* Ti3SiO8 [Immm]: rigid-ion Morse (force field) (remark: doubtful: the cell and its end members may not have kept one structure) energy of mixing ΔE_mix (reference states: TiO2 and SiO2, both in space group P42/mnm) 38.47 meV/atom
* TiSiO4 [I41md]: DFT-HSE06 (remark: doubtful: it includes the strain energy of another functional's geometry) energy of mixing ΔE_mix (reference states: TiO2 and SiO2, both in space group P42/mnm) 82.94 meV/atom
* TiSi3O8 [#71]: DFT-HSE06 (remark: doubtful: it includes the strain energy of another functional's geometry) energy of mixing ΔE_mix (reference states: TiO2 and SiO2, both in space group P42/mnm) 71.56 meV/atom